DFT results

Calculations on Na2MgSe2 (Ibam) with r²SCAN+rVV10 yield an electron effective mass along c of 0.23 m₀, an a-axis electron effective mass of 0.24 m₀ and an electron effective mass along the b axis of 0.27 m₀.

Calculations on Y2Zn3Ga2 (C2/m) with r2SCAN meta-GGA yield an Y 4d electron count per atom (filled states) of 2.4, a normalized first moment of the occupied Y 4d projected density of states about E_F of -2.03 eV, a Zn 3d electron count per atom (filled states) of 9.9, a normalized first moment of the occupied Zn 3d projected density of states about E_F of -7.51 eV, a Ga 4s electron count per atom (filled states) of 1.3 and a normalized first moment of the occupied Ga 4s projected density of states about E_F of -6.52 eV.

With r²SCAN+rVV10, we obtain for RbLiTlBi (R3m) a centroid of the occupied Bi 6s PDOS (E_VBM = 0) of -10.48 eV, a Bi 6p electron count per atom (filled states) of 4.0 and a centroid of the occupied Bi 6p PDOS (E_VBM = 0) of -1.70 eV.

With r²SCAN+U, we obtain for LiFeF3 (P2_1/m) a formation energy from the elements of -2.75 eV/atom.

With r2SCAN meta-GGA, we obtain for CaCuSi (P6_3/mmc) a Cu 3d electron count per atom (filled states) of 9.7, a normalized first moment of the occupied Cu 3d projected density of states about E_F of -3.21 eV, a Si 3p electron count per atom (filled states) of 3.8 and a normalized first moment of the occupied Si 3p projected density of states about E_F of -1.96 eV.

Calculations on Cu2Si (Immm) with r2SCAN meta-GGA yield an unscreened Drude ħω_p of 7.37 eV, a smallest principal value of unscreened ħω_p of 5.67 eV, a Q_LSP (−ε′/ε″) at 633 nm of 0.82, a fraction of incident sunlight absorbed by an opaque specimen of 26 %, a luminous transmittance T_lum for a 10 nm thin film of 26 % and an energy width ΔE of the hyperbolic window of 0.00 eV.

With r2SCAN meta-GGA, we obtain for BaNi12B6 (R-3m) a rigidity modulus of 98.2 GPa, an elastic modulus (E) of 248 GPa, a Poisson's ratio of 0.26, a mass density of 7.62 g/cm3, a modulus of hydrostatic compression of 173 GPa and an A_U of 0.01.

With r2SCAN meta-GGA, we obtain for MgAg14Sn (P4/mmm) a density of electronic states at ε_F of 0.23 per eV per atom.

Calculations on Zr2Ru (P4/mmm) with r2SCAN meta-GGA yield a bulk modulus B of 141 GPa.

Calculations on monoclinic dilithium hexafluorozirconate (P2_1/c) with r2SCAN meta-GGA yield a Zr 4d electron count per atom (filled states) of 1.5, a centroid of the occupied Zr 4d PDOS (E_VBM = 0) of -2.81 eV, a F 2p electron count per atom (filled states) of 5.6 and a centroid of the occupied F 2p PDOS (E_VBM = 0) of -1.53 eV.

With r²SCAN+rVV10, we obtain for Ba4Pt2Bi5 (P2/m) a mean Bader charge on barium atoms of 1.28 e, a mean Bader charge on platinum atoms of -1.05 e and a mean Bader charge on bismuth atoms of -0.60 e.

With r²SCAN+rVV10, we obtain for Rb2Na2PaSe4 (C2/m) an absolute value of the spin moment μ_S at the Pa site (SOC included) of 0.91 Bohr magnetons.

With r²SCAN+rVV10, we obtain for Rb2SnS3 (C2/m) a V/N of 32.3 Å³/atom.

Calculations on La3Ga2 (C2/c) with r2SCAN meta-GGA yield a free-carrier plasma frequency of 1.98 eV, an rms band velocity at the Fermi level of 2.81 ×10⁵ m/s, a ρλ of 37.9 ×10⁻¹⁶ Ω m², a ħω_p,min of 1.53 eV, a largest principal plasma frequency of 2.47 eV and a product of resistivity and electron mean free path along the most favourable axis of 26.1 ×10⁻¹⁶ Ω m².

Calculations on Sc5ZrAu6 (Immm) with r2SCAN meta-GGA yield a ⟨V_Bader⟩(Sc) of 10.9 Å³, a ⟨V_Bader⟩(Zr) of 16.5 Å³ and a ⟨V_Bader⟩(Au) of 27.0 Å³.

Calculations on Ba2Mg6Zn (C2/m) with r2SCAN meta-GGA yield a formation energy from the elements of -0.03 eV/atom.

With r2SCAN meta-GGA, we obtain for HfZrMoZn (P4mm) (remark: metallic, and in good metals electrons carry most of the heat) a carrier thermal conductivity at 300 K according to the Wiedemann–Franz law of 24 W/m-K, a bulk/shear modulus ratio of 3.07, a longitudinal acoustic velocity of 4.33 km/s, a shear sound velocity of 2.06 km/s, an average sound velocity of 2.32 km/s, a Debye temperature T_D of 261 K and a minimum phonon thermal conductivity of 0.67 W/m-K.

With r2SCAN meta-GGA, we obtain for MgMn3Pd12 (P4/mmm) a Mn 3d electron count per atom (filled states) of 5.4, a normalized first moment of the occupied Mn 3d projected density of states about E_F of -2.93 eV, a Pd 4d electron count per atom (filled states) of 9.4 and a normalized first moment of the occupied Pd 4d projected density of states about E_F of -2.66 eV.

With r²SCAN+rVV10, we obtain for C19H14F3OP (P-1) a mean Bader charge on carbon atoms of -0.04 e, a mean Bader charge on hydrogen atoms of 0.07 e, a mean Bader charge on phosphorus atoms of 3.20 e, a mean Bader charge on oxygen atoms of -1.50 e and a mean Bader charge on fluorine atoms of -0.68 e.

Calculations on Al2CrO5 (Cmcm) with r²SCAN+U yield a V/N of 9.8 Å³/atom.

With r2SCAN meta-GGA, we obtain for Ta2VRu (Fm-3m) an elastic tensor component C11 of 402 GPa, an elastic tensor component C12 of 147 GPa and an elastic tensor component C44 of 85.2 GPa.

Calculations on BaCu2Sn2 (I4/mmm) with r2SCAN meta-GGA yield an unscreened Drude ħω_p of 5.13 eV, a smallest principal value of unscreened ħω_p of 4.94 eV, a lowest plasmon frequency of 12.14 eV, a fraction of incident sunlight absorbed by an opaque specimen of 46 %, a luminous transmittance T_lum for a 10 nm thin film of 29 % and an energy width ΔE of the hyperbolic window of 0.00 eV.

With r²SCAN+rVV10, we obtain for FrEuI3 (Cmcm) an absolute value of the spin moment μ_S at the Eu site (SOC included) of 6.90 Bohr magnetons and a total spin magnetization with SOC of 6.98 μB per formula unit.

Calculations on LaRuPdGe2 (I-4m2) with r2SCAN meta-GGA yield a free-carrier plasma frequency of 3.87 eV, an rms band velocity at the Fermi level of 4.92 ×10⁵ m/s, a ρλ of 17.0 ×10⁻¹⁶ Ω m², a ħω_p,min of 3.15 eV, a largest principal plasma frequency of 5.02 eV and a product of resistivity and electron mean free path along the most favourable axis of 11.0 ×10⁻¹⁶ Ω m².